r2SCAN+rVV10 gives Li3Cr2PaTe6 in C2/m, monoclinic a resistivity × MFP, worst axis of 262 ×10⁻¹⁶ Ω m² and a transport spin polarization of 100 %.